galena (PbS) [Fm-3m, cubic], W interstitial (W_i) / r2SCAN+rVV10 (remark: this charge state isn't settled) / Q_Bader(W), q = +6 1.73 e / Q_Bader(W), q = +5 1.59 e / Q_Bader(W), q = +4 1.43 e / Q_Bader(W), q = +3 1.29 e / Q_Bader(W), q = +1 1.01 e
Ga7AlAs8 [F-43m, cubic], W substitutional on Al (W_Al), ordered alloy / r2SCAN / Q_Bader(W), q = +1 0.99 e / Q_Bader(W), q = -1 0.76 e
antimonselite (Sb2Se3), W interstitial (W_i) / r2SCAN+rVV10 / Q_Bader(W), q = -3 0.71 e